Calculated properties

HSEsol run on GeBi2S2Te2 [#160], 2D sheet, 2 layers (remark: doubtful) finished: E_vac − E_CBM = 4.89 eV
DFT (PBE) run on Si3Ge2Sn (100) [#44], 8.1 Å film, hydrogen-capped finished: E_vac − E_CBM = 3.61 eV
r2SCAN meta-GGA run on SiGe [Imm2], (110) surface, 6.9 Å film, hydrogen-capped finished: E_vac − E_CBM = 3.28 eV
HSEsol run on LiGaTe2, (11-20) film, about 11 Å thick (on the ordered crystal's own axes) finished: E_vac − E_CBM = 4.40 eV